First-principles data

According to r2SCAN+rVV10, the reaction O-H* + SiMe3(OMe) → O-SiMe3* + MeOH (SiMe3(OMe) = methoxytrimethylsilane) on model SiOCH: methylated a-SiO$_2$, 2.8 Si-CH$_3$ nm⁻², 1.4 OH nm⁻² (1.45 nm² supercell) (remark: not checked against measurements; one patch of a glass that a learned potential made; the slab may have a lower form) has an adsorbed-product state energy with respect to the isolated reactants of -0.89 eV, a ΔE$_r$ for non-interacting reactants going to non-interacting products of -0.43 eV and a product desorption energy of 0.46 eV. At the rev-vdW-DF2//r2SCAN+rVV10 level, the reaction Ru(tmm)(CO)3 → Ru(tmm)(CO)2* + CO* (Ru(tmm)(CO)3 = tricarbonyl(trimethylenemethane)ruthenium) at a full inhibitor layer of butanal (bound by butanal → C4H7O* + ½ H2; 3.8 per nm²), less one molecule per cell, on bare Ru(0001) (1.57 nm² cell) (remark: not checked against measurements; the inhibitors move aside, over an unknown barrier) shows an adsorbed-product state energy with respect to the isolated reactants of -1.32 eV. At the optB88-vdW//rev-vdW-DF2 level, the reaction Mo(CH2CHCH2)Cp(CO)2* + H* → MoCp(CO)2* + CH3CHCH2* on Mo(111) (remark: this method puts whole depositions too far uphill) shows a surface reaction energy ΔE, each adsorbate in its own cell of -1.26 eV. According to ωB97M-V//r2SCAN+rVV10, the reaction PH3 → PH2* + H* (opening one of the surface's Si-Si bonds) on Si(110) covered by a monolayer of hydrogen (one atom bound to each uppermost Si) (1.25 nm² supercell) (remark: not checked against measurements) has an adsorbed-product state energy with respect to the isolated reactants of 0.17 eV. At the r2SCAN+rVV10//rev-vdW-DF2 level, the reaction MoO2(NH3)Br2* → MoO2(NH3)Br* + Br* on Mo/N-terminated β-Mo2N(001) (remark: this method puts whole depositions too far uphill) shows a surface reaction energy ΔE, each adsorbate in its own cell of 0.10 eV. According to optB88-vdW//rev-vdW-DF2, the decomposition of adsorbed cyclo[C(CH$_3$)(SiCl)CHCHCHCH] to adsorbed cyclo[C(CH$_3$)(Si)CHCHCHCH] and adsorbed Cl on Si-terminated PtSi(011) (cell axes b < a < c) (remark: not checked against measurements; the surface itself rearranges) has a surface reaction energy ΔE, each adsorbate in its own cell of -0.20 eV. According to RPBE//rev-vdW-DF2, the reaction SiH3SiH2* → SiH3* + SiH2* on Ni/Si-terminated NiSi(111) (remark: not checked against measurements) has a surface reaction energy ΔE, each adsorbate in its own cell of -0.55 eV. According to r2SCAN+rVV10//rev-vdW-DF2, the reaction IrO(hfac)* → Ir(hfac)* + O* on Ir(111) (hfac: hexafluoroacetylacetonate) (remark: this method puts whole depositions too far uphill) has a surface reaction energy ΔE, each adsorbate in its own cell of 0.26 eV.